Task: estimate the SevenNet-0+D3(BJ) (machine-learned potential) result for ordered CsCuCl1.5Br1.5 (Cm) (uniaxial strain ε = -0.8% along [010]).
Answer: volume 27.7 Å³ per atom

Task: estimate the DFT-PBE result for ordered Hf0.5Zr0.5N (P4/mmm).
Answer: volume 11.9 Å³ per atom

Task: estimate the DFT-PBEsol result for Zr2TiO6 (Immm).
Answer: volume 10.3 Å³ per atom

Q: What does DFT-r2SCAN give for TaNbAsP (Imm2) (-2.4% biaxial strain in the (010) plane)?
A: The volume is 16.2 Å³ per atom.